We ran r²SCAN+U shifted to the HSE06 gap on Ba2FeNbO6 (P-3m1) and found that its refractive index extrapolated to infinite wavelength is 2.17, its high-frequency dielectric constant is 4.73, its optical constant n at 589 nm is 2.26, its Δn(λ → ∞) is 0.025, its birefringence (λ = 589 nm) is 0.030 and its Vd is 19. We ran r²SCAN shifted to the HSE06 gap on Na2MgCdCl6 (R3) and found that its refractive index extrapolated to infinite wavelength is 1.70, its high-frequency dielectric constant is 2.90, its optical constant n at 589 nm is 1.73, its Δn(λ → ∞) is 0.003, its birefringence (λ = 589 nm) is 0.003 and its Vd is 40. We ran r²SCAN+U+rVV10 shifted to the HSE06 gap on Cs5FeO4 (P21/c) and found that its refractive index extrapolated to infinite wavelength is 1.89, its high-frequency dielectric constant is 3.55, its optical constant n at 589 nm is 1.95, its Δn(λ → ∞) is 0.048, its birefringence (λ = 589 nm) is 0.063 and its Vd is 18. When TlTiSn2Cl8 (P-1) is calculated with r²SCAN+U+rVV10 shifted to the HSE06 gap, the refractive index extrapolated to infinite wavelength is 2.07, the high-frequency dielectric constant is 4.30, the optical constant n at 589 nm is 2.15, the Δn(λ → ∞) is 0.114, the birefringence (λ = 589 nm) is 0.137 and the optical absorption edge at 1 μm⁻¹ (direct transitions only) is 3.44 eV.